Computed values

Q: What does DFT (r2SCAN) give for rhombohedral Ga3YO6 (R3) (remark: doubtful: it includes the strain energy of another functional's geometry)?
A: The heat of formation is -2.5 eV atom⁻¹.

Task: estimate the DFT (PBE) result for B2 TaRu (Pm-3m).
Answer: heat of formation -0.3 eV atom⁻¹

Q: What does optB88-vdW give for a 2D sheet of FeS (uniaxially strained in-plane by -1.5%, normal to a shortest lattice vector)?
A: The calculated E_gap is 0.0 eV.

Task: estimate the DFT (r2SCAN) result for In2Ga2SeTe3 (Fmm2) (remark: doubtful: the gap is so narrow that the bands may be crossed or inverted).
Answer: calculated minimum direct band gap 0.072 eV

Q: What does rev-vdW-DF2 give for orthorhombic AlBN2 (Pmmn) (under an applied pressure of 3 GPa)?
A: The V/N is 9 Å³ per atom.

Q: What does DFT (PBEsol) give for trigonal AgNa2I3 (P-3m1) (+1.6% (0001) biaxial strain, out-of-plane dimension fixed)?
A: The lowest zone-centre optic mode frequency (negative when imaginary) is 37.28 1/cm.

Q: What does revTPSS give for monoclinic Al6N5P (Cm) (remark: doubtful: it includes the strain energy of another functional's geometry)?
A: The heat of formation is -1.1 eV atom⁻¹.

Q: What does PBEsol+SOC give for LaTi2S4I (P4/mmm) (remark: doubtful: it includes the strain energy of another functional's geometry)?
A: The heat of formation is -1.4 eV atom⁻¹.

Q: What does r²SCAN+rVV10 give for monoclinic Ta2LuLaO8 (C2) (-1.2% (100) biaxial strain)?
A: The calculated E_gap is 4.4 eV.

Task: estimate the DFT (PBE) result for PbSnSSe (Pmm2).
Answer: heat of formation -0.5 eV atom⁻¹

Q: What does GLLB-SC give for a 2D sheet of ordered ReSe1.5S0.5 (under an in-plane biaxial strain of +1.5%)?
A: The hole effective mass (harmonic mean over directions) is 0.938 mₑ.

Task: estimate the DFT (r2SCAN) result for hexagonal CdTe (P6_3/mmc) (remark: doubtful).
Answer: density of states N(E) averaged over approximately E_F ± 0.2 eV 0.150 states/eV per atom